Calculated properties

Within HSE06 on r²SCAN geometries, an In atom (neighbours O at 2.07, 2.12, 2.21, 2.23, 2.24 and 2.40 Å; nearest metal Ga at 3.03 Å; 2.66 Å from the defect) at interstitial H (charge +1; as a hydroxyl; nearest metals In at 2.7 Å, Ga at 2.9 Å, In at 2.9 Å, Ga at 3.2 Å and Ga at 3.3 Å) in amorphous In-Ga-Zn oxide (In:Ga:Zn = 1:2:1) (remark: such values missed their lab check, which had only other elements; a learned potential made the glass; includes a lasting rearrangement of the glass; the sign means little, as η is near 1) is found to have a QCC C_Q for In-115 of 180 MHz and a quadrupolar asymmetry of 0.90. Within LAK on r²SCAN geometries, an In atom (bonded to 6 O; 3.95 Å from the defect) at an O vacancy holding one H (charge -1; as H on metal; the missing O was bonded to 3 In; nearest metals In at 1.4 Å, In at 1.9 Å, In at 2.3 Å, In at 3.1 Å and In at 3.8 Å) in amorphous In2O3 (remark: such values missed their lab check, which had only other elements; a learned potential made the glass; metals trap two of the electrons, and in HSE06 such forms are almost never as stable as charge +1) is found to have a QCC C_Q for In-115 of 22 MHz. Within r2SCAN, an In atom (bonded to 4 O; to 5 O without the defect; 2.15 Å from the defect) at an O vacancy (charge +2; the missing O was bonded to 4 In; nearest metals In at 2.1 Å, In at 2.2 Å, In at 2.4 Å, In at 2.8 Å and Zn at 3.0 Å) in amorphous oxide of In and Zn in the atomic ratio 1:2 (remark: such values missed their lab check, which had only other elements; a learned potential made the glass; includes a lasting rearrangement of the glass) is found to have a QCC C_Q for In-115 of 220 MHz and a quadrupolar asymmetry of 0.69. Within HSE06 on r²SCAN geometries, an In atom (neighbours O at 2.10, 2.20, 2.23, 2.24 and 2.41 Å; H at 1.80 Å; nearest metal Zn at 3.09 Å; 1.8 Å from the defect) at an O vacancy holding one H (charge -1; as H on metal; the missing O was bonded to 3 In and 1 Ga; nearest metals Ga at 1.5 Å, Zn at 1.9 Å, Ga at 2.2 Å, Zn at 3.2 Å and Ga at 3.3 Å) in InGaZnO₄ in the amorphous phase (remark: such values missed their lab check, which had only other elements; a learned potential made the glass; metals trap two of the electrons, and in HSE06 such forms are almost never as stable as charge +1) is found to have a QCC C_Q for In-115 of -302 MHz and a quadrupolar asymmetry of 0.73. Within LAK on r²SCAN geometries, an In atom (neighbours O at 2.09, 2.13, 2.20, 2.30 and 2.48 Å; H at 1.84 Å; nearest metal In at 3.18 Å; 1.84 Å from the defect) at an O vacancy holding one H (charge +1; as H on metal; the missing O was bonded to 4 In; nearest metals In at 2.1 Å, In at 2.2 Å, In at 2.6 Å, In at 3.0 Å and In at 3.5 Å) in amorphous In-Zn oxide (In:Zn = 2:1) (remark: such values missed their lab check, which had only other elements; a learned potential made the glass) is found to have a QCC C_Q for In-115 of 350 MHz and a quadrupolar asymmetry of 0.22. Within HSE06 on r²SCAN geometries, an In atom (with a share of the trapped electrons; neighbours O at 2.06, 2.21, 2.29 and 2.31 Å; nearest metal Zn at 2.61 Å; 2.68 Å from the defect) at interstitial H (charge -1; as a hydroxyl; nearest metals Zn at 2.4 Å, Zn at 2.6 Å, Zn at 2.6 Å, Ga at 2.7 Å and In at 2.7 Å) in non-crystalline In–Ga–Zn oxide with [In]:[Ga]:[Zn] = 1:1:4 (remark: such values missed their lab check, which had only other elements; a learned potential made the glass; the structure isn't a minimum in HSE06; it may ionize in a larger cell; metals trap two of the electrons, and in HSE06 such forms are almost never as stable as charge +1) is found to have a QCC C_Q for In-115 of -383 MHz and a quadrupolar asymmetry of 0.38. Within LAK on r²SCAN geometries, an In atom (bonded to 4 O and 1 H; to 5 O without the defect; 1.90 Å from the defect) at an O vacancy holding one H (charge +1; as H on metal; the missing O was bonded to 1 In and 3 Zn; nearest metals Zn at 1.8 Å, In at 2.1 Å, Zn at 2.3 Å, Zn at 2.5 Å and Zn at 3.6 Å) in non-crystalline In–Ga–Zn oxide with [In]:[Ga]:[Zn] = 1:1:2 (remark: such values missed their lab check, which had only other elements; a learned potential made the glass) is found to have a QCC C_Q for In-115 of 171 MHz. Within LAK on r²SCAN geometries, an In atom (bonded to 6 O; 3.39 Å from the defect) at an O vacancy holding one H (charge +1; as H on metal; the missing O was bonded to 2 In, 1 Ga and 1 Zn; nearest metals In at 2.1 Å, Zn at 2.2 Å, In at 2.2 Å, Ga at 2.4 Å and In at 3.6 Å) in non-crystalline In–Ga–Zn oxide with [In]:[Ga]:[Zn] = 10:1:1 (remark: such values missed their lab check, which had only other elements; a learned potential made the glass; the sign means little, as η is near 1) is found to have a QCC C_Q for In-115 of -135 MHz. An In atom (bonded to 5 O; 3.35 Å from the defect) at an O vacancy holding one H (charge -1; as H on metal; the missing O was bonded to 1 In and 3 Ga; nearest metals Ga at 1.5 Å, Ga at 2.1 Å, Ga at 2.1 Å, In at 2.3 Å and In at 3.5 Å) in amorphous oxide of In and Ga in the atomic ratio 1:5 was studied in HSE06 on r²SCAN geometries (remark: such values missed their lab check, which had only other elements; a learned potential made the glass; metals trap two of the electrons, and in HSE06 such forms are almost never as stable as charge +1), where its QCC C_Q for In-115 equals 282 MHz. Within r2SCAN, an In atom (with a share of the trapped electrons; neighbours O at 2.25, 2.30, 2.35, 2.56 and 2.64 Å; nearest metal Zn at 2.84 Å; 3.27 Å from the defect) at interstitial H (charge -1; as a hydroxyl; nearest metals Ga at 2.3 Å, Zn at 2.6 Å, Ga at 2.7 Å, Zn at 2.9 Å and Zn at 3.3 Å) in non-crystalline In–Ga–Zn oxide with [In]:[Ga]:[Zn] = 1:3:2 (remark: such values missed their lab check, which had only other elements; a learned potential made the glass; metals trap two of the electrons, and in HSE06 such forms are almost never as stable as charge +1) is found to have a QCC C_Q for In-115 of -214 MHz and a quadrupolar asymmetry of 0.44. Within r2SCAN, an In atom (bonded to 5 O; 3.65 Å from the defect) at an O vacancy holding two H (charge 0; as two H on metals; the missing O was bonded to 1 In, 1 Ga and 2 Zn; nearest metals Ga at 1.9 Å, Zn at 2.1 Å, Zn at 2.1 Å, In at 2.4 Å and Zn at 3.3 Å) in non-crystalline In–Ga–Zn oxide with [In]:[Ga]:[Zn] = 2:1:3 (remark: such values missed their lab check, which had only other elements; a learned potential made the glass; the sign means little, as η is near 1) is found to have a QCC C_Q for In-115 of 153 MHz and a quadrupolar asymmetry of 0.91. An In atom (bonded to 6 O; 3.12 Å from the defect) at interstitial H (charge -1; as a hydroxyl; nearest metals Zn at 2.4 Å, Zn at 2.4 Å, In at 2.6 Å, In at 2.7 Å and In at 2.9 Å) in amorphous In-Ga-Zn oxide (In:Ga:Zn = 3:1:2) was studied in LAK on r²SCAN geometries (remark: such values missed their lab check, which had only other elements; a learned potential made the glass; the structure isn't a minimum in HSE06; it may ionize in a larger cell; metals trap two of the electrons, and in HSE06 such forms are almost never as stable as charge +1; includes a lasting rearrangement of the glass), where its QCC C_Q for In-115 equals 87 MHz. Within LAK on r²SCAN geometries, an In atom (bonded to 6 O; 2.52 Å from the defect) at an O vacancy (charge +2; the missing O was bonded to 2 In, 1 Ga and 1 Zn; nearest metals Ga at 1.7 Å, Zn at 2.1 Å, In at 2.4 Å, In at 2.5 Å and In at 3.5 Å) in non-crystalline In–Ga–Zn oxide with [In]:[Ga]:[Zn] = 2:3:1 (remark: such values missed their lab check, which had only other elements; a learned potential made the glass; includes a lasting rearrangement of the glass) is found to have a QCC C_Q for In-115 of 116 MHz. Within r2SCAN, an In atom (bonded to 6 O; 2.85 Å from the defect) at interstitial H (charge +1; as a hydroxyl; nearest metals In at 2.5 Å, In at 2.7 Å, In at 2.8 Å, In at 2.8 Å and In at 2.9 Å) in amorphous oxide of In and Zn in the atomic ratio 5:1 (remark: such values missed their lab check, which had only other elements; a learned potential made the glass) is found to have a QCC C_Q for In-115 of -219 MHz and a quadrupolar asymmetry of 0.72. Within r2SCAN, an In atom (bonded to 5 O; 3.26 Å from the defect) at an O vacancy (charge +2; the missing O was bonded to 3 In; nearest metals In at 2.5 Å, In at 2.5 Å, In at 2.5 Å, In at 3.3 Å and Zn at 3.4 Å) in amorphous In-Ga-Zn oxide (In:Ga:Zn = 2:1:2) (remark: such values missed their lab check, which had only other elements; a learned potential made the glass; includes a lasting rearrangement of the glass) is found to have a QCC C_Q for In-115 of 255 MHz and a quadrupolar asymmetry of 0.22. Within HSE06 on r²SCAN geometries, an In atom (bonded to 4 O and 1 H; to 5 O without the defect; 2.06 Å from the defect) at an O vacancy holding one H (charge -1; as H on metal; the missing O was bonded to 2 In and 2 Zn; nearest metals Zn at 1.8 Å, Zn at 1.9 Å, In at 2.1 Å, In at 2.5 Å and Zn at 3.6 Å) in amorphous In-Ga-Zn oxide (In:Ga:Zn = 4:2:3) (remark: such values missed their lab check, which had only other elements; a learned potential made the glass; it may ionize in a larger cell; metals trap two of the electrons, and in HSE06 such forms are almost never as stable as charge +1; the sign means little, as η is near 1) is found to have a QCC C_Q for In-115 of 383 MHz. Within r2SCAN, an In atom (with a share of the trapped electrons; neighbours O at 2.10, 2.33, 2.44 and 2.46 Å; nearest metal Zn at 2.66 Å; 3.22 Å from the defect) at interstitial H (charge -1; as a hydroxyl; nearest metals In at 2.5 Å, Zn at 2.5 Å, In at 2.9 Å, Zn at 3.0 Å and In at 3.2 Å) in non-crystalline In–Ga–Zn oxide with [In]:[Ga]:[Zn] = 2:2:1 (remark: such values missed their lab check, which had only other elements; a learned potential made the glass; metals trap two of the electrons, and in HSE06 such forms are almost never as stable as charge +1; includes a lasting rearrangement of the glass) is found to have a QCC C_Q for In-115 of -357 MHz and a quadrupolar asymmetry of 0.74. Within LAK on r²SCAN geometries, an In atom (bonded to 5 O; to 6 O without the defect; 3.38 Å from the defect) at interstitial H (charge -1; as a hydroxyl; nearest metals Zn at 2.4 Å, Zn at 2.5 Å, In at 2.5 Å, In at 2.9 Å and In at 3.3 Å) in non-crystalline In–Ga–Zn oxide with [In]:[Ga]:[Zn] = 5:1:3 (remark: such values missed their lab check, which had only other elements; a learned potential made the glass; it may ionize in a larger cell; metals trap two of the electrons, and in HSE06 such forms are almost never as stable as charge +1; includes a lasting rearrangement of the glass) is found to have a QCC C_Q for In-115 of -289 MHz. Within LAK on r²SCAN geometries, an In atom (bonded to 6 O; 3.72 Å from the defect) at interstitial H (charge +1; as a hydroxyl; nearest metals Ga at 2.5 Å, Ga at 2.5 Å, Ga at 2.7 Å, Ga at 2.7 Å and Ga at 2.8 Å) in non-crystalline In–Ga–Zn oxide with [In]:[Ga]:[Zn] = 1:4:1 (remark: such values missed their lab check, which had only other elements; a learned potential made the glass) is found to have a QCC C_Q for In-115 of -243 MHz. Within LAK on r²SCAN geometries, an In atom (bonded to 5 O at 2.04 to 2.31 Å) in non-crystalline In–Ga–Zn oxide with [In]:[Ga]:[Zn] = 4:1:1 (defect-free, quenched sample 2) (remark: such values missed their lab check, which had only other elements; a learned potential made the glass) is found to have a QCC C_Q for In-115 of -170 MHz. Within r2SCAN, an In atom (bonded to 6 O at 2.14 to 2.36 Å) in amorphous oxide of In and Zn in the atomic ratio 1:1 (defect-free, quenched sample 1) (remark: such values missed their lab check, which had only other elements; a learned potential made the glass) is found to have a QCC C_Q for In-115 of -190 MHz and a quadrupolar asymmetry of 0.86. An In atom (with a share of the trapped electrons; neighbours O at 2.12, 2.22, 2.24, 2.27 and 2.61 Å; nearest metal In at 2.79 Å; 5.37 Å from the defect) at an O vacancy holding one H (charge -1; as H on metal; the missing O was bonded to 3 In and 1 Ga; nearest metals Ga at 1.6 Å, In at 2.3 Å, In at 2.6 Å, In at 3.0 Å and In at 3.6 Å) in amorphous oxide of In and Ga in the atomic ratio 3:1 was studied in HSE06 on r²SCAN geometries (remark: such values missed their lab check, which had only other elements; a learned potential made the glass; it may ionize in a larger cell; metals trap two of the electrons, and in HSE06 such forms are almost never as stable as charge +1), where its QCC C_Q for In-115 equals -158 MHz and its quadrupolar asymmetry equals 0.59. An In atom (bonded to 5 O at 2.05 to 2.39 Å) in amorphous oxide of In and Ga in the atomic ratio 2:1 (defect-free, quenched sample 2) was studied in LAK on r²SCAN geometries (remark: such values missed their lab check, which had only other elements; a learned potential made the glass; the sign means little, as η is near 1), where its QCC C_Q for In-115 equals -268 MHz. An In atom (bonded to 5 O; 3.69 Å from the defect) at an O vacancy (charge +2; the missing O was bonded to 1 In, 1 Ga and 2 Zn; nearest metals Zn at 2.0 Å, Ga at 2.1 Å, In at 2.3 Å, Zn at 2.8 Å and Zn at 3.0 Å) in non-crystalline In–Ga–Zn oxide with [In]:[Ga]:[Zn] = 5:1:6 was studied in r2SCAN (remark: such values missed their lab check, which had only other elements; a learned potential made the glass), where its QCC C_Q for In-115 equals 366 MHz and its quadrupolar asymmetry equals 0.43.